formula	functional	oxygen coverage [ML]
O adsorbed on monolayer Mo on W(110) after exposure to 56 L of O₂ at 300 K	kinetic Monte Carlo on r2SCAN (VASP, runs: 64)	0.65